Simulation summary

When Al$_8$Mo$_3$ [No. 12] is calculated with r²SCAN+rVV10, the density of states within about 0.4 eV of the Fermi energy is 0.165 states/eV per atom.
When Lu incorporated on the Mo sublattice (Lu$_{\mathrm{Mo}}$) in α-MoB$_2$ [No. 191] (doped with 25% lutetium) is calculated with optB88-vdW, the density of states within about 0.4 eV of the Fermi energy is 0.412 states/eV per atom.